{"compound": "Pd₇Sb", "space_group": "Fm3̄m, no. 225", "method": "GFN1-xTB (tight binding)", "compression modulus [GPa]": 160}
{"compound": "BaPtGa2", "space_group": "R-3m", "method": "DFT-PBEsol", "compression modulus [GPa]": 67}
{"compound": "CaAlLaGa", "space_group": "F-43m", "method": "DFT-PBEsol", "compression modulus [GPa]": 48}
{"compound": "Ti₂WAl", "space_group": "P4/mmm, no. 123", "method": "DFT-PBEsol", "compression modulus [GPa]": 154}